First-principles data

r2SCAN predicts that hexagonal rhodium monoboride (RhB) in P63/mmc, no. 194 has a shear modulus of elasticity of 114 GPa and a modulus of elasticity in tension of 302 GPa.